MoS2 monolayer with an H adatom density of 2.9 nm⁻², removal of one surface atom as SH(g), 1.40 nm² surface cell
functional: rev-vdW-DF2//r²SCAN+rVV10
remark: not checked against measurements; an upper bound
minimum removal energy over the sites sampled, any ligands coming from the surface: -0.14 eV

wurtzite ZnO (P63mc, hexagonal), carbon atom occupying an oxygen lattice site (C_O), minimum-energy configuration at every charge state
functional: DFT-r2SCAN
remark: one charge would lose its carrier to a band; not checked against measurements
acceptor ionization energy (0/−1): 1.34 eV
dε(0/-1)/dP, referenced to the VBM: -2 meV/GPa
pressure derivative of the (0/-1) level depth below the conduction-band minimum: 13 meV/GPa

reaction Rh(C2H4)2(acac)(g) + 1/2 CH3CH2OH(g) → Rh(s) + 3/2 CH2CO(g) + 2 C2H4(g) + C2H2(g) + CO(g) + 5/2 H2(g), acac: acetylacetonate
functional: r²SCAN+rVV10//rev-vdW-DF2
remark: this method missed its lab check, putting depositions too far uphill
ΔE_rxn (electronic): 7.58 eV
Gibbs reaction energy at 200 °C, all gases at 1 bar each: 2.03 eV
Gibbs reaction energy at 300 °C, all gases at 1 bar each: 1.07 eV
Gibbs reaction energy at 400 °C, all gases at 1 bar each: 0.10 eV

wurtzite AlN, aluminum monovacancy (V_Al), charge 0, spin 3/2, about C3v symmetry, nucleus: Al with 4 N at 1.87 to 1.89 Å, 1.88 Å from the atom with the most spin, mean of 3 alike
functional: DD-PBE0 on HSE06 geometries
remark: the isotropic part lacks core polarization
²⁷Al isotropic hyperfine coupling constant: -7.26 MHz
²⁷Al dipolar hyperfine coupling b (A∥ = a_iso + 2b): 0.44 MHz

amorphous phase of In-Ga-Zn-O with 1:4:1 cation stoichiometry, Ga atom (neighbours O at 1.83, 1.85, 1.85 and 1.86 Å; nearest metal Ga at 3.12 Å; 4.41 Å from the defect) at an O vacancy (charge +1; the missing O was bonded to 1 In and 2 Ga; nearest metals Ga at 1.7 Å, Ga at 2.2 Å, In at 2.5 Å, Ga at 3.1 Å and Ga at 3.4 Å)
functional: HSE06 on r²SCAN geometries
remark: a learned potential made the glass; this form is never the stable one in HSE06
atomic s spin population ρs in the PAW sphere: 0.003 electrons
l = 1 projected spin population in the atom's PAW augmentation sphere: 0.004 electrons
l = 2 spin population in the atom's PAW augmentation sphere: 0.001 electrons

the 180° domain wall on (100) in tetragonal PbTiO3
functional: DFT-r2SCAN
remark: not checked against measurements
domain wall energy per unit area: 309 mJ/m²
domain-wall sideways-motion barrier per unit area (entire wall advancing one step): 444.1 mJ/m²
ΔP across the domain wall: 233.1 μC/cm²

C (Fd-3m), N on C's site, charge -1, no free-carrier scattering
functional: PBEsol (partly with r²SCAN force constants) + T-matrix and Boltzmann transport
remark: the same calculation in r2SCAN missed its lab check on dopants that give free carriers; from a small supercell, whose images affect the defect strongly
defect concentration for a 10% reduction in lattice thermal conductivity at room temperature: 3.7e+18 per cm³
defect concentration for a 50% reduction in lattice thermal conductivity at room temperature: 5.7e+19 per cm³

dissociative electron capture by gaseous SiF3Cl to give SiF3 + Cl⁻
functional: r²SCAN-D4//ωB97X-D3(BJ)
remark: not checked against measurements
thermodynamic threshold energy at 0 K: 1.36 eV